Computed values

* the reaction HI* + Cl* → HCl* + I* on Rh(111) precovered with 6.0 Cl per nm², 1.01 nm² cell: optB88-vdW//rev-vdW-DF2 (remark: not checked against measurements) energy change of the surface reaction, each species adsorbed on its own -0.59 eV
* interstitial Ni in amorphous HfAl₂O₅, charge -1, Fermi level at mid-gap, mean over cells' lowest sites: r2SCAN (remark: not checked against measurements; a learned potential made the glass; the glass settled further in some cells) solution energy with bulk nickel as the reference state 3.32 eV, solution energy relative to a free nickel atom -1.27 eV
* monoclinic ZrO2 (P21/c), Fe on Zr's site, net spin 4 μB at charge 0 and 5 μB at charge -1: HISS (remark: the spin is unsure; such values missed their lab check) lattice relaxation energy in charge state 0, starting from the relaxed structure of charge state -1 0.94 eV, Huang–Rhys factor S for relaxation in charge state 0 from the geometry of charge state -1 21, effective phonon frequency ħΩ for charge state 0 in the 0/-1 configuration coordinate diagram 37 meV, lattice relaxation energy in charge state -1, starting from the relaxed structure of charge state 0 1.33 eV, Huang–Rhys factor S for relaxation in charge state -1 from the geometry of charge state 0 31, effective phonon frequency ħΩ for charge state -1 in the 0/-1 configuration coordinate diagram 38 meV
* TiB2 (P6/mmm), Ge migration by the vacancy mechanism, on Ti's site, paired with a vacancy of Ti: r2SCAN Bader atomic charge of germanium in the transition-state configuration 0.47 e, magnetic moment of Ge at the transition state 0 Bohr magnetons, relaxation volume at the saddle point 7.8 Å³, shortest Ge-B interatomic distance at the saddle point 2.19 Å, shortest Ge-Ti interatomic distance at the saddle point 2.41 Å